DFT results

hexagonal NbB2 was studied in CHGNet 0.3.0 (machine-learned potential), where its bulk elastic modulus equals 289 GPa. Within r2SCAN, LuLa6Se8 in Fm-3m, No. 225 is found to have a bulk elastic modulus of 63 GPa. Within PBEsol+U, TaBaO3 in Pm-3m, No. 221 is found to have a bulk elastic modulus of 196 GPa. Within MACE-MPA-0 (machine-learned potential), Pb2Al3MnY3 in P-62m, No. 189 is found to have a bulk elastic modulus of 69 GPa. Eu2CN2Cl2 in C2/m was studied in MACE-MPA-0 (machine-learned potential), where its bulk elastic modulus equals 41 GPa. ReTa8 in I4/mmm, No. 139 was studied in PBEsol, where its bulk elastic modulus equals 225 GPa. Within r2SCAN, Zn8Pt in I4/mmm, No. 139 is found to have a bulk elastic modulus of 114 GPa. Within SevenNet-0 (machine-learned potential), CuNb3 in Cmmm, No. 65 (in the V3Cu lattice) (remark: doubtful: it relaxed to a cell whose proportions differ from the given one's by over 8%) is found to have a bulk elastic modulus of 480 GPa.